Computed values

1. [ZrCl₂(OH)₂(H₂O)₂] in water, geometry: distorted octahedral, multiplicity: 1: ωB97M-V/SMD//B3LYP-D4 with no outer waters smallest WBI between Zr and a bonded Cl atom 0.64, maximum Zr–Cl bond order (Wiberg) 0.76, WBI_min(Zr–OH) 0.91, Zr–OH Wiberg bond order (highest value) 1.02, lowest Zr–OH2 Wiberg bond index 0.29, Zr–H₂O Wiberg bond order (highest value) 0.31